Calculated properties

LDA predicts that the P_S defect (site 2 of 7) in Ge4S7Se (space group No. 156) (doped with 3.57% phosphorus) (remark: doubtful) has a net spin moment of the cell of 0.038 μB and a largest spin moment on one atom of 0.010 μB.

GGA-PBE predicts that V substituting for Si (site 3 of 4) in Sn3Si5Ge8 (space group Pmm2) (1 in 10) (remark: doubtful: the moment doesn't fit the electron count, so bands are partly filled on this k-mesh) has a net spin moment of the cell of 1.645 μB and a largest spin moment on one atom of 1.661 μB.

GGA-PBEsol predicts that the Ga_C defect in MnFeC2O6 (space group No. 148) (1/8 substitution) (remark: not the ground state) has a net spin moment of the cell of 37 μB.

r²SCAN gives the neutral v_Ge defect (4-fold site) in Ge4SnSiN8 (space group No. 160) (supercell of 28 atoms) a net spin moment of the cell of 4 μB and a largest spin moment on one atom of 0.598 μB.

HSE gives the Cl_O defect (next to 4 Be) in Be3CuO4 (space group No. 38) (1/16 substitution) a net spin moment of the cell of 3 μB and a largest spin moment on one atom of 0.656 μB.

GGA-PBE predicts that the As_Se defect (next to 2 Sn and 1 Zr) in ZrSnS2Se2 (space group No. 6) (1/8 substitution) (remark: doubtful) has a net spin moment of the cell of 0.189 μB and a largest spin moment on one atom of 0.099 μB.

GGA-PBE predicts that the C_N defect (site 1 of 4) in alpha-Si3N4 (space group No. 159) (1/16 substitution) has a net spin moment of the cell of 1 μB and a largest spin moment on one atom of 0.361 μB.

PW91 predicts that the Co_Cu defect (site 1 of 2) in CaCu2SnSe4 (space group No. 82) (1/8 substitution) has a net spin moment of the cell of 2.078 μB and a largest spin moment on one atom of 1.827 μB.

GGA-PBE predicts that the neutral As_In defect (site 2 of 2) in InGaAs2 (space group No. 160) (supercell of 32 atoms) (remark: doubtful) has a net spin moment of the cell of 0.121 μB and a largest spin moment on one atom of 0.015 μB.

r²SCAN predicts that Ga substituting for Si (site 1 of 2) in ScSi2NbO8 (space group I-4m2) (1 in 6) (remark: doubtful: the moment doesn't fit the electron count, so bands are partly filled on this k-mesh) has a net spin moment of the cell of 0.777 μB and a largest spin moment on one atom of 0.058 μB.

LDA gives the neutral v_Zr defect in HfZrSe4 (space group No. 164) (supercell of 36 atoms) (remark: doubtful) a net spin moment of the cell of 0.007 μB.

LDA predicts that the neutral v_N defect (site 2 of 6) in InGa5N6 (space group No. 8) (supercell of 36 atoms) (remark: doubtful) has a net spin moment of the cell of 0.000 μB and a largest spin moment on one atom of 0.000 μB.

GGA-PBEsol gives the Se_Br defect in CaCl2-type CaBr2 (1/16 substitution) a net spin moment of the cell of 0.998 μB and a largest spin moment on one atom of 0.483 μB.

GGA-PBE predicts that the Pb_Al defect in Sc2GaAlO6 (space group No. 146) (1/4 substitution) has a net spin moment of the cell of 1 μB and a largest spin moment on one atom of 0.223 μB.

PBE+rVV10L gives the Bi_Mn defect in MgMnTe2 (space group No. 115) (1/8 substitution) a net spin moment of the cell of 4.001 μB and a largest spin moment on one atom of 4.154 μB.

vdW-DF2 predicts that the Si_As defect in Ga4P3As (space group No. 166) (1/4 substitution) (remark: doubtful) has a net spin moment of the cell of 0.270 μB and a largest spin moment on one atom of 0.058 μB.